Calculated properties

* NaMn3Br8 (C2/m, monoclinic): r2SCAN molecular-field ordering temperature 99 K, magnon band width 24 meV
* orthorhombic Ruddlesden–Popper La4Ni3O10 (Cmce, orthorhombic): r2SCAN molecular-field ordering temperature 553 K, θ_CW 332 K
* monoclinic Ba2CuSi2O7: r2SCAN+U molecular-field ordering temperature 15 K, θ_CW -15 K, magnon band width 7.6 meV, max. magnon speed 5.6 km s⁻¹
* Cs2MnS2 (Ibam, orthorhombic): r2SCAN molecular-field ordering temperature 658 K, θ_CW -683 K
* Na6NiBr6Cl2 (Fm-3m, cubic): r2SCAN+U+rVV10 molecular-field ordering temperature 3.3 K, θ_CW -10 K, magnon band width 1.7 meV
* Ca2YMoO6 (P21/c): r2SCAN+U molecular-field ordering temperature 12 K, θ_CW 12 K, magnon band width 19 meV
* NaCo(SO4)F·2H2O (P2_1/m, monoclinic): r2SCAN+U molecular-field ordering temperature 47 K, θ_CW -47 K, magnon band width 8.1 meV, max. magnon speed 4.5 km s⁻¹
* CaMn3Br8 (R-3m, rhombohedral): r2SCAN+U+rVV10 molecular-field ordering temperature 10 K, θ_CW 4.6 K